ZnO, doped with 10^16.5 cm⁻³ Li, grown at 1200 °C with anion share 0.85 and 10^0 bar of hydrogen, annealed at 950 °C
functional: HSE (33% exact exchange) defect energies in mass-action equations
remark: hydrogen from H2 or its compound with the anion, whichever gives it the lower chemical potential
position of the Fermi level at 300 K: 0.495 eV
log10 of the compensating charge concentration in cm⁻³: 15.77
decimal logarithm of the solubility in atoms per cubic centimetre: 20.54
supersaturation in energy terms: -1.03 eV

GeO₂ doped to 10^19 cm⁻³ with gallium, grown at 600 °C in 10^−5 bar of hydrogen with the anion chemical potential a fraction 1 of the way from the anion-poor to the anion-rich limit, and subsequently annealed at 600 °C
functional: VASP (PBEsol with hybrid band edges)
remark: hydrogen from H2 or its compound with the anion, whichever gives it the lower chemical potential
position of the Fermi level at 300 K: 0.594 eV
acceptor level measured from the valence-band edge: 0.178 eV
decimal logarithm of the solubility in atoms per cubic centimetre: 16.63
supersaturation in energy terms: 0.537 eV

cubic GaN, doped with 10^15.8 cm⁻³ Mg, grown at 1100 °C with anion share 1 and 10^0 bar of hydrogen, annealed at 860 °C
functional: our DFT code (r2SCAN)
remark: hydrogen from H2 or its compound with the anion, whichever gives it the lower chemical potential
position of the Fermi level at 300 K: 0.250 eV
acceptor level measured from the valence-band edge: 0.127 eV

AlN:Mg ([Mg] = 10^15.6 cm⁻³, growth temperature 1100 °C, anion share 1)
functional: our DFT code (r2SCAN)
position of the Fermi level at 300 K: 0.295 eV
acceptor level measured from the valence-band edge: 0.309 eV
supersaturation in energy terms: -1.54 eV